Computed values

Q: What does r2SCAN+U give for BiMgCoO5 (P21/c, No. 14)?
A: The electron effective mass for density of states calculations is 0.71 m_0, the effective density of states at the conduction band edge at room temperature is 1.5e+19 cm^-3, the energy separation to the next conduction band of the same spin is 0.37 eV, the effective hole mass is 4.6 m_0, the hole DOS effective mass is 7.1 m_0 and the N_v at room temperature is 4.7e+20 cm^-3.

Q: What does HSE give for KLiWF6 (C2/c, No. 15)?
A: The calculated energy gap is 2.18 eV.

Task: estimate the HSE result for CaCu3Ga2Sb2O12 (Pn-3, No. 201).
Answer: calculated smallest direct gap 3.60 eV and bandgap calculated with spin–orbit coupling (SOC) 3.57 eV

Task: estimate the r²SCAN result for Y2Al2GeSi (Amm2, No. 38).
Answer: 4p-projected electron count per Ge site in the occupied bands 3.0, E_F-referenced center of mass of the occupied Ge 4p partial DOS -2.96 eV, 3p-projected electron count per Si site in the occupied bands 3.0 and E_F-referenced center of mass of the occupied Si 3p partial DOS -2.97 eV

Q: What does r2SCAN+U give for Tl3Mn2VF9 (P-3m1)?
A: The energy offset ΔE to the next same-spin valence band is 0.00 eV and the energy spacing ΔE between the α- and β-spin valence-band tops is 2.15 eV.

Task: estimate the r²SCAN result for CaGa2P2 (R-3m).
Answer: stiffness coefficient c11 153 GPa, stiffness coefficient c12 31.8 GPa, stiffness coefficient c13 34.9 GPa, stiffness coefficient c33 132 GPa, stiffness coefficient c44 50.7 GPa and stiffness coefficient c14 17.4 GPa

Task: estimate the r2SCAN+U result for In3PuBr6 (P21/c, No. 14).
Answer: calculated energy gap 1.68 eV

Q: What does r2SCAN+U+rVV10 give for Li2PbMoCl8 (P-1, No. 2)?
A: The hull distance is 51 meV per atom, the mass density is 3.38 g/cc and the energy of formation including the spin-orbit interaction is -1.413 eV atom⁻¹.